Ge2NiPt, thin film exposing the (010) face, roughly 11 angstroms thick, using the ordered phase's crystallographic axes | PBEsol | average DOS within approximately ±0.2 eV of the Fermi level: 0.372 states/eV per atom